Simulation summary

We ran MACE-MPA-0 (machine-learned potential) on Al$_4$Se$_3$S$_2$ (C2/m) (remark: without LO-TO splitting) and found that its highest-frequency Γ mode without LO–TO splitting is 329 1/cm.
We ran HSE06 on Hf$_3$PbO$_8$ (Immm) and found that its calculated bandgap is 3.1 eV.
When ScPtRh2 (P4/mmm) (at p = 10 GPa) is calculated with HSE06 (remark: without LO-TO splitting), the highest-frequency Γ mode without LO–TO splitting is 268 1/cm.
When CaAgCdSi2 (I-4m2) is calculated with HSE06, the lowest zone-center optical phonon frequency (negative if imaginary) is 82.45 1/cm.